Calculated properties

- Ca<sub>3</sub>N<sub>2</sub>(100) (#12), thickness t = 4.9 Å: HSE12s ionisation energy 2.7 eV